Calculated properties

At the DD-PBE0 on HSE06 geometries level, Pt on Al's site in wurtzite AlN (P63mc) (charge +1, spin 1, about C3v symmetry) shows a total net spin on aluminum atoms of 0.10 electrons, a total net spin on nitrogen atoms of 1.00 electrons and a total net spin on platinum atoms of 0.90 electrons.
At the PBEsol level, the band of the C-H stretch of CH3 bonded to Mo and Si (the lower in wavenumber of 2 such; 2 modes per cell) at the reacting site after the step SiMe3(NMe2) → SiMe3* + NMe2* on clean (110) surface of molybdenum (simulation cell of 1.1 nm²) (remark: not checked against measurements; the product may have lower forms) shows an IR intensity per cell with the field normal to the surface of 0.6 km/mol.
At the PW6B95-D3(BJ)//ωB97X-D3(BJ) level, the protonolysis reaction Sn(CH3)(OH)3(g) + H2O(g) → Sn(OH)4(g) + CH4(g) shows an enthalpy of reaction at 298 K of -28.2 kJ/mol.
According to RPBE, Cl diffusion along the Σ3 (112)[1-10] symmetric tilt grain boundary in fcc Cu (remark: the same calculation in r2SCAN missed its lab check) has a segregation energy, E_seg, with respect to the most stable bulk site in Cu (negative for attraction) of -0.53 eV.
At the r2SCAN-D4//ωB97X-D3(BJ) level, the vapor-phase conversion of RuH2(PF3)4 and CH3 into RuH(PF3)4 and CH4 by an abstraction mechanism (remark: the same calculation in ωB97M-V missed its lab check on activation energies) shows a H(TS) − H(separated reactants) at 298 K on the doublet (S = 1/2) surface of -5.5 kJ/mol.
According to RPBE, Mn substituting for Ti at the coincidence interface of C54 TiSi2(001) with Ti-terminated TiN(111) (1 solute atom/1.38 nm², supercell matching 7:19 surface cells, rotation θ = 4.2°, ε(TiN) = -3.1%, -3.6%, with a < b < c) (remark: not checked against measurements; an idealized interface, with no sites tried inside the TiN; the host has moments that may be an artifact; the interface was relaxed in a higher electronic state) has a ΔE_seg for the lowest-energy segregation site, bulk TiSi2 substitutional reference (negative = attractive) of -0.87 eV.
At the DD-PBE0 on HSE06 geometries level, substitutional gold on the zirconium site in monoclinic ZrO2 (P21/c) (defect charge +2, electron spin 1/2, point symmetry ~C1) shows a total net spin on gold atoms of 0.00 electrons, a total net spin on oxygen atoms of 1.04 electrons and a total net spin on zirconium atoms of -0.03 electrons.
According to optB86b-vdW on r2SCAN geometries, substitutional iron on the silicon site in hexagonal Ti3SiC2 (P63/mmc) (remark: not checked against measurements) has a solution energy of Fe relative to bulk Fe and bulk Si of 1.63 eV.
According to PBEsol on HSE06 geometries, substitutional barium on the hafnium site neighboring substitutional tantalum on the hafnium site in monoclinic HfO2 (charge -2, spin 1/2, about C1 symmetry, nucleus: Ba with 7 O at 2.36 to 2.59 Å, part of the defect, 3.35 Å from the atom with the most spin) (remark: the sign means little, as η is near 1) has a quadrupole coupling constant eQV_zz/h of ¹³⁷Ba of -82.4 MHz.
According to LAK on r2SCAN geometries, an O atom (bonded to 3 Ga; 2.69 Å from the defect) at interstitial H (charge -1; as H on metal; nearest metals Ga at 1.6 Å, Ga at 2.3 Å, Ga at 2.4 Å, Ga at 2.9 Å and In at 3.2 Å) in amorphous oxide of In and Ga in the atomic ratio 1:5 (remark: such values missed their lab check; a learned potential made the glass; usually not the lowest form at this charge) has an oxygen-17 quadrupolar coupling C_Q of 6.28 MHz.
At the PBEsol on r2SCAN geometries level, Ir on Nb's site in NbAl3 (I4/mmm) (remark: not checked against measurements) shows a solution energy of Ir relative to bulk Ir and bulk Nb of 0.54 eV.
At the HSE06 on r2SCAN geometries level, a Zn atom (bonded to 4 O; 3.52 Å from the defect) (the higher in coupling of 2 such) at interstitial H (charge -1; as a hydroxyl; nearest metals Zn at 2.2 Å, Zn at 2.4 Å, Zn at 2.5 Å, Zn at 2.5 Å and Zn at 2.6 Å) in amorphous In-Zn oxide (In:Zn = 1:3) (remark: such values missed their lab check; a learned potential made the glass; it may ionize in a larger cell; metals trap two of the electrons, and in HSE06 such forms are almost never as stable as charge +1) shows a ⁶⁷Zn quadrupole coupling C_Q (eQV_zz/h) of 15.6 MHz.
According to DD-r2SCAN, S on O's site next to S on O's site in beta-Ga2O3 (C2/m) (in its lowest form at each charge) (remark: not checked against measurements) has a defect relaxation volume in charge state +2 at EF = E_VBM of 19.3 Å3, a relaxation volume for q = +2, EF at the CBM of 33.7 Å3, a dE_f/dε_∥ ((001) biaxial strain, tension positive, charge state +2, EF = E_VBM) of -180 meV/% and a first derivative of the defect formation energy with respect to tensile strain, [100] uniaxial stress, q = +2, Fermi level pinned at the top of the valence band of 4 meV/%.
At the RPBE-D3//r2SCAN+rVV10 level, SF6 adsorbed on NH2/NH3-terminated GaN(0001), 3 NH2 and 1 NH3 per 4 top Ga atoms (adsorbed as the whole molecule, 0.95 per square nanometre) (remark: not checked against measurements; the slab has an unscreened polarization field) shows an E_ads (negative for stable adsorption) of -0.18 eV.
According to r2SCAN with a full core hole, an O atom (neighbours Zn at 1.91 Å (which has 4 O), In at 2.05 Å (4 O), In at 2.25 Å (6 O), In at 2.52 Å (6 O)) in low-density amorphous InGaZnO4 (5.53 g/cm³) (sample 6, generated by quenching, no defect introduced, smeared by 1 eV, energy axis anchored to the peak position measured for ZnO) (remark: not checked against measurements; a learned potential made the glass) has an O K-edge σ_abs at peak 1 of 4 of 0.91 Mb, an O K-edge absorption cross section at the 2nd of 4 peaks of 0.94 Mb, a σ_abs at the 3rd of 4 O K-edge peaks of 0.71 Mb and an O K-edge absorption cross section at the 4th of 4 peaks of 0.48 Mb.
At the LC-ωPBE-D3(BJ)/SMD//B3LYP-D4 level, OH⁻-mediated Si–N bond breaking in the Si(OH)3-NHSiH3 cluster model of silicon nitride in water (1 extra explicit H2O, 1 M etchant, associative mechanism) (remark: this method missed its lab check; in ωB97M-V/SMD it lies below a neighboring minimum, so is no barrier from that side; with so few waters the separated reactants lie too high, so the etchant seems too reactive) shows a Gibbs free energy of TS3 (Si-N bond cleavage and H transfer) relative to the separated reactants at 25 °C of 20.3 kJ/mol.
At the r²SCAN level, substitutional silicon on the germanium site neighboring substitutional silicon on the germanium site in alpha-quartz GeO2 (charge 0, C1 symmetry, local vibrational mode: the 8th highest of 16, in a phonon gap) (remark: its lab check passed, but had no case like this) shows a harmonic frequency shift Δω of the defect with a ³⁰Si–³⁰Si pair relative to ²⁸Si–²⁸Si of -8.0 cm^-1 and a change in harmonic vibrational frequency on ¹⁸O labelling of one ¹⁶O lying 1.63 Å from the Si of the defect of -8.5 cm^-1.
At the HSE06 level, substitutional selenium on the phosphorus site neighboring an indium-site vacancy in InP (charge -1, spin 1/2, about Cs symmetry, nucleus: Se with 3 In at 2.64 to 2.66 Å, part of the defect, 4.17 Å from the atom with the most spin) (remark: the isotropic part lacks core polarization; in a test radical the isotropic part was over 25% off the all-electron value) shows a ⁷⁷Se A-tensor principal component of least magnitude of 0.24 MHz, an intermediate-magnitude principal value of the ⁷⁷Se hyperfine tensor of 0.37 MHz and a principal ⁷⁷Se hyperfine coupling constant (largest in magnitude) of 5.02 MHz.
According to ωB97M-V/SMD//B3LYP-D4, the aqueous cleavage of the Hf-O bond of Hf(OH)3-OTi(OH)3 (a cluster model of doped or mixed HfO2) by F⁻ (plus 3 explicit H2O, etchant conc. 1 M, route beginning with attachment of the incoming group to the metal) (remark: this method missed its lab check; the metal has fewer neighbors than in many solids, so may react far more easily than its film; the metal may hold too few waters; ωB97M-V's barriers on metals are below measured ones; forms with a further bridge, which can be much lower, were left out) has a base-10 logarithm of the per-bond Eyring rate in s⁻¹ at 25 °C and an etchant concentration of 1 mol L⁻¹ of 2.2.
According to ωB97X-D3(BJ), the protonolysis reaction SiH(CH3)2(NH2)(g) + NH3(g) → SiH(CH3)(NH2)2(g) + CH4(g) has an entropy of activation at 298 K and 1 bar (singlet pathway, from separated reactants) of -154.2 J/(mol K) and a ZPE(TS) − ΣZPE(isolated reactants) for the singlet path of -0.1 kJ/mol.
According to DD-PBE0 on HSE06 geometries, substitutional ruthenium on the aluminum site in alpha-Al2O3 (charge -2, spin 1/2, about C1 symmetry, nucleus: Ru with 6 O at 2.10 to 2.30 Å, part of the defect and with the most spin) (remark: not checked against measurements; this charge is never the stable one) has a CQ(¹⁰¹Ru) of -153 MHz.
At the r2SCAN molecular dynamics level, the recoil ejection of Cl from the surface of initially bare Si(100), with buckled dimers (p(2×2)), then modified (added Cl: 10.2 per nm²) (kick along the outward normal to the Cl atom, which has 1 Cl-Si bond to the surface and is outermost, 1.18 nm² cell at 0 K) (remark: not checked against measurements) shows an estimated outward kinetic energy of the ejected Cl3Si after a recoil of 3.683 eV of 0.02 eV, an estimated outward kinetic energy of the ejected Cl3Si after a recoil of 3.814 eV of 0.13 eV, an estimated outward kinetic energy of the ejected Cl3Si after a recoil of 4.089 eV of 0.30 eV, an estimated outward kinetic energy of the ejected Cl3Si after a recoil of 4.466 eV of 0.45 eV, an estimated outward kinetic energy of the ejected Cl3Si after a recoil of 5.893 eV of 0.77 eV and an estimated outward kinetic energy of the ejected Cl3Si after a recoil of 6.354 eV of 0.86 eV.
At the PBEsol on r2SCAN geometries level, substitutional chromium on the tantalum site in hexagonal TaN (P-62m) (most stable of the symmetry-inequivalent sites) (remark: not checked against measurements; may not be converged with the cell's size) shows a solution energy of Cr relative to bulk Cr and bulk Ta of 1.84 eV.
At the HSE06 ΔSCF on r2SCAN+rVV10 geometries level, a B atom (in BCl2; bonded to 2 Cl, and to O of the surface) of reacted BCl3 (split into BCl2 (on O) and Cl (on Zn)) on fluorinated wurtzite-phase ZnO(10-10) carrying 11.9 F/nm² (adsorbate coverage of 0.75 per nm²) (remark: not checked against measurements; the surface is metastable, as it has a lower form; other products may be lower) shows an EB(B 1s) − EB(B 1s of B bonded to 3 Cl in gas-phase BCl3) of -0.34 eV.
At the r2SCAN+rVV10 level, the band of the C-O stretch of CO bonded to Ru (mixed with the C-O stretch of CO bonded to W; 2 modes per cell) at the reacting site after the step W(CO)5* → W(CO)4* + CO* (earlier: W(CO)6 dissociates at its bond to CO) on clean (0001) surface of ruthenium (simulation cell of 1.0 nm²) (remark: such values missed their lab check in r2SCAN+rVV10; the product may have lower forms) shows a mean harmonic wavenumber weighted by IR intensity of 2015 cm^-1.
According to RPBE, F segregated at the Σ3 (111)[1-10] symmetric tilt grain boundary in fcc Al (one solute per 0.83 nm² of boundary area) (remark: only its sign in r2SCAN was checked against measurements) has a ΔW_sep per solute atom (Rice-Wang), solute at the most stable site of either fracture surface, negative for embrittlement of -1.66 eV.
According to HSE06 ΔSCF on r2SCAN geometries, substitutional phosphorus on the carbon site neighboring substitutional titanium on the silicon site in 4H-SiC (P63mc) (4H polytype, charge +1, on the C site with 4 Si at 1.89 Å and the Si site with 4 C at 1.88 to 1.89 Å, atom: Ti with 4 C at 1.98 to 2.31 Å, 1 P at 2.39 Å and 3 Si at 2.64 Å, part of the defect) (remark: such values missed their lab check, which had only other elements) has a ΔEB(Ti 2p) relative to Ti_Si (q = 0) of 0.05 eV.
According to HSE06 (relaxed in HSE06) + transition-state theory with r2SCAN prefactors, hydrogen-occupied oxygen vacancy (one H) in a-In-Hf-Zn-O, metal atomic ratio In:Hf:Zn = 3:1:2 (site-averaged) (remark: a learned potential made the glass; not checked against measurements) has a log10 of the hop rate (s⁻¹) for the lowest-barrier jump of metal-bound H to form a hydroxyl, charge state +1, 100 °C of -4.1, a log10 of the hop rate (s⁻¹) for the lowest-barrier jump of metal-bound H to form a hydroxyl, charge state +1, 250 °C of 0.9 and a log10 of the hop rate (s⁻¹) for the lowest-barrier jump of metal-bound H to form a hydroxyl, charge state +1, 400 °C of 3.7.
At the DD-r2SCAN level, Bi on B's site in cubic BAs (F-43m) (in its lowest form at each charge) (remark: not checked against measurements) shows a transition level ε(2+/1+) measured from the VBM of 0.54 eV, a ∂(ε(+2/+1) − E_VBM)/∂P of 1 meV/GPa and a d[EC − ε(+2/+1)]/dP of -7 meV/GPa.
According to optB88-vdW//rev-vdW-DF2, the reaction Si2H6* → 2 SiH3* on Rh(111) precovered with 1.3 hfac per nm² (1.57 nm² cell, hfac: hexafluoroacetylacetonate) (remark: the same calculation in rev-vdW-DF2 missed its lab check on clean surfaces' barriers; it may split as it lands; the path may rise further; only an estimate, as no saddle converged; further bonds break past the saddle) has an activation energy from the adsorbed reactant of 0.06 eV.
At the r²SCAN level, the C-site vacancy in the interface region of SiO2 on a 4H-SiC(1-100) substrate (on the 4H-SiC side, 3.8 Å from interface 2, site with 4 Si nearest neighbors) (remark: one site in one model; the same calculation in HSE06 missed its lab check) shows a U_eff (q = +1) of 0.27 eV, a U_eff (q = 0) of 1.01 eV and a U_eff (q = -1) of 0.06 eV.
At the r2SCAN+rVV10 level, a freestanding (001)-oriented antipolar Pbca ZrO2 thin film with a thickness of 6 cation layers (indexing cell: 10.1 × 5.3 × 5.1 Å, surfaces: bare, defects per 53 Å² cell: 2 Al_Zr and 1 V_O, dopant position: second cation layer) (remark: not checked against measurements; includes a lasting rearrangement of the host) shows a ⟨ECoN⟩ of Al of 4.8, a mean Al bond distance of 1.853 Å, an avg. Al partial charge (Bader) of 2.50 e, a distance between the two closest Al atoms of 2.90 Å, a minimum distance r_min from Al to the O vacancy site of 3.11 Å and a mean per-bond change in bond vector at large distances from the dopants of 0.04 Å.